First-principles data

| formula | space group | case | method | remark | result |
|---|---|---|---|---|---|
| Hf | P63/mmc | dissolved Li | r²SCAN | this method missed its lab check | equilibrium E<sub>a</sub> for interstitial diffusion, from the ground-state site 2.23 eV |
| cubic WN | Pm-3m | dissolved In, Δμ<sub>i</sub> ≤ 0 and vacancy E<sub>f</sub> ≥ 0 as the only bounds on the rich limits, no limits from other compounds | RPBE on r2SCAN geometries | not checked against measurements | Q<sub>int</sub> (equilibrium, W-rich, from the most stable site) 5.94 eV; Q<sub>int</sub> (equilibrium, N-rich, from the most stable site) 6.41 eV |
| hexagonal TaN | P-62m | dissolved Re, Δμ<sub>i</sub> ≤ 0 and vacancy E<sub>f</sub> ≥ 0 as the only bounds on the rich limits, no limits from other compounds | r²SCAN | not checked against measurements; may not be converged with the cell's size; this route is in doubt | Q<sub>int</sub> (equilibrium, Ta-rich, from the most stable site) 8.56 eV; Q<sub>int</sub> (equilibrium, N-rich, from the most stable site) 11.26 eV |
| orthorhombic Ni<sub>2</sub>Si | Pnma | dissolved Pt, Δμ<sub>i</sub> ≤ 0 and vacancy E<sub>f</sub> ≥ 0 as the only bounds on the rich limits, no limits from other compounds | optB86b-vdW on r2SCAN geometries | not checked against measurements; this route is in doubt | Q<sub>int</sub> (equilibrium, Ni-rich, from the most stable site) 4.06 eV; Q<sub>int</sub> (equilibrium, Si-rich, from the most stable site) 4.87 eV |
| cubic NbC | Fm-3m | dissolved Zn, Δμ<sub>i</sub> ≤ 0 and vacancy E<sub>f</sub> ≥ 0 as the only bounds on the rich limits, no limits from other compounds | optB86b-vdW on r2SCAN geometries | not checked against measurements; this route is in doubt | Q<sub>int</sub> (equilibrium, Nb-rich, from the most stable site) 6.41 eV; Q<sub>int</sub> (equilibrium, C-rich, from the most stable site) 6.54 eV |
| Ta2N | P-31m | dissolved In, rich limits set by the pure elements or spontaneous vacancies, ignoring other compounds | RPBE on r2SCAN geometries | not checked against measurements | Q<sub>int</sub> (equilibrium, Ta-rich, from the most stable site) 7.25 eV; Q<sub>int</sub> (equilibrium, N-rich, from the most stable site) 8.43 eV |
| cubic HfC | Fm-3m | dissolved Li, Δμ<sub>i</sub> ≤ 0 and vacancy E<sub>f</sub> ≥ 0 as the only bounds on the rich limits, no limits from other compounds | PBEsol on r2SCAN geometries | not checked against measurements | Q<sub>int</sub> (equilibrium, Hf-rich, from the most stable site) 1.61 eV; Q<sub>int</sub> (equilibrium, C-rich, from the most stable site) 1.61 eV |
| trigonal W<sub>2</sub>C | P-31m | dissolved Cr, Δμ<sub>i</sub> ≤ 0 and vacancy E<sub>f</sub> ≥ 0 as the only bounds on the rich limits, no limits from other compounds | r²SCAN | not checked against measurements | Q<sub>int</sub> (equilibrium, W-rich, from the most stable site) 5.54 eV; Q<sub>int</sub> (equilibrium, C-rich, from the most stable site) 5.58 eV |